crystal & system & functional & remark & result \\
\hline
free-standing (111) slab of polar orthorhombic (Pca21) Hf$_{0.5}$Zr$_{0.5}$O$_2$ with 8 cation layers & P$_s$ along c, interleaved Hf and Zr atomic layers, double-sided H$_2$O adsorption, 4 per side per 45 Å² cell & one-shot HSE06 on r2SCAN+rVV10 orbitals and geometries & not checked against measurements; includes the effect of the field from its faces' net charge & excess energy per surface area (mean of both faces, relative to the crystal and free H2O at 0 K) -0.017 J/m²; energy relative to the bulk monoclinic (P21/c) phase and free H2O at 0 K 63.1 meV per cation \\
free-standing (001) slab of polar orthorhombic (Pca21) HfO$_2$ with 6 cation layers & [001] polar axis, adsorbate-free, equilibrium in-plane lattice, areas and face polarity taken before relaxation & one-shot HSE06 on r2SCAN+rVV10 orbitals and geometries & not checked against measurements; the film left that phase as it relaxed, and what it became depends on the search & excess energy per surface area (mean of both faces, relative to the crystal) 1.147 J/m²; energy relative to the bulk monoclinic (P21/c) phase 384.6 meV per cation \\
free-standing (111) slab of polar orthorhombic (Pca21) ZrO$_2$ with 5 cation layers & 1×2 slab, polar c axis, 3 added F⁻ at the positive face and as many F on O sites at the negative face per 92 Å² cell & one-shot HSE06 on r2SCAN+rVV10 orbitals and geometries & not checked against measurements; includes the effect of the field from its faces' net charge & excess energy per surface area (mean of both faces, relative to the crystal and free HF and H2O at 0 K) 0.577 J/m²; energy relative to the bulk monoclinic (P21/c) phase and free HF and H2O at 0 K 227.0 meV per cation; energy change from the bare film (per pair of charges put on the faces, taking up HF and giving off H2O, negative if favorable) -2.547 eV \\